BaLa2ZnO5 [I4/mcm] by r2SCAN => mass density 6.74 g/cc, E<sub>hull</sub> (compound itself excluded from the hull) -18 meV/atom, cohesion energy 5.91 eV per atom